{"compound": "rhombohedral ordered CdTe0.8S0.2", "space_group": "R3m", "method": "r2SCAN+SOC", "valence spin splitting [meV]": 0.00, "conduction spin splitting [meV]": 0.00, "conduction spin splitting coefficient α [eV Å]": 0.35}